Computed values

Within SevenNet-l3i5 (machine-learned potential), ScCuIn [P6_3/mmc] is found to have a lowest zone-center optical phonon frequency (negative if imaginary) of -75.86 cm^-1.